Within DFT-HSE06, a Sn substitutional on Sc (Sn_Sc) in ordered Sc0.125Al0.875N in #8 (chemically ordered alloy) is found to have a distance between Sn and its nearest neighbor N in the +1 charge state of 2.02 Å, an off-centre displacement of the Sn atom at charge +1 of 0.04 Å, a distance between Sn and its nearest neighbor N in the -1 charge state of 2.11 Å and an off-centre displacement of the Sn atom at charge -1 of 0.14 Å.
A Sn substitutional on Al (Sn_Al) in wurtzite aluminium nitride in #186 was studied in DFT-r2SCAN, where its distance between Sn and its nearest neighbor N in the -1 charge state equals 2.15 Å and its off-centre displacement of the Sn atom at charge -1 equals 0.07 Å.